Calculated properties

| crystal | symmetry | system | theory | remark | result | experimental value |
|---|---|---|---|---|---|---|
| BaYb2Lu2O6 | Cmcm, No. 63 | - | r2SCAN | - | magnetic moment 0.00 μB/atom | - |
| LiBaIn3N4 | Cm, No. 8 | - | r2SCANh | - | formation energy -0.32 eV/atom | - |
| FeCO3 | C2/c, No. 15 | - | r2SCAN+U | - | largest atomic moment 3.50 μB; magnetisation 0.00 T; lead of parallel spins over the best other order -7 meV per magnetic atom | FeCO3 (calcite type, R-3c): ordered moment = 5 μB (for Fe, neutron diffraction) |
| CrAsS4 | C2/m, No. 12 | - | PBE | - | formation energy -0.28 eV/atom | - |
| CsRbO | F-43m, No. 216 | - | r2SCAN+rVV10 | - | formation energy -1.12 eV/atom | - |
| Pd3SeS3Cl2 | Cm, No. 8 | - | r2SCAN+rVV10 | - | density 5.08 g/cm³; energy above competing phases 24 meV/atom; cohesive energy 3.55 eV/atom | - |
| CeCoZn | Pnma, No. 62 | - | r2SCAN | - | volume 17.9 Å³/atom | - |
| Na5AgO4 | Cmcm, No. 63 | - | PBE | - | volume 15.9 Å³/atom | - |
| Ta5WPt2 | P-4m2, No. 115 | - | PBE | - | volume 17.2 Å³/atom | - |
| SrAg2 | P6/mmm, No. 191 | - | r2SCAN | - | formation energy -0.27 eV/atom | - |
| KCuZrTe3 | Cmcm, No. 63 | - | PBE | - | magnetic moment 0.00 μB/atom | - |
| Ra3Pr2O6 | R3, No. 146 | - | r2SCAN | 4f moments left out | magnetic moment 0.00 μB/atom | - |
| TaMnSi | P-62m, No. 189 | ISPIN = 1 | PBE | - | density 10.69 g/cm³; cohesive energy 6.06 eV/atom; states at Fermi level 1.04 per eV per atom | - |
| ScRh3Tl2 | P-3m1, No. 164 | - | r2SCAN | - | bulk modulus 157 GPa | - |
| Ca3LuSb3 | R3c, No. 161 | - | HSE06 | - | calculated band gap 0.79 eV | - |
| AgMg2F7 | P-1, No. 2 | - | HSE06 | - | calculated band gap 3.50 eV | - |
| V2Cl5F | Fdd2, No. 43 | - | r2SCAN+U | - | magnetic moment 0.00 μB/atom | - |
| Mn(AsF6)2 | I-42d, No. 122 | - | r2SCAN+U | the magnetic order is undecided | magnetic moment 0.00 μB/atom | - |
| BaLaFeO4 | I4mm, No. 107 | - | HSE06 | - | calculated least direct gap 3.48 eV; density 6.45 g/cm³; energy above competing phases 46 meV/atom | - |
| Tl2HgPdF6 | Fm-3m | - | r2SCAN | - | density 8.00 g/cm³; cohesive energy 3.08 eV/atom | - |
| PbThOSe2 | P4/nmm, No. 129 | - | r2SCAN+rVV10 | - | volume 22.6 Å³/atom | - |
| ScPd2Si2 | I4/mmm | (103) surface | r2SCAN | - | surface energy 1.35 J/m2 | - |
| LiReSn4 | I4/mcm, No. 140 | - | r2SCAN | - | magnetic moment 0.00 μB/atom | - |
| ScW2Rh | P4mm, No. 99 | - | r2SCAN | - | formation energy -0.12 eV/atom | - |